Calculated properties

Formula & Space group & Theory & Remark & ΔE_mix vs. P3m1 InBNP and P3m1 GaBNP [meV atom⁻¹] \\
\hline
trigonal B₃GaIn₂N₃P₃ & P31m, no. 157 & HSEsol & doubtful: it includes the strain energy of another functional's geometry & -4.200 \\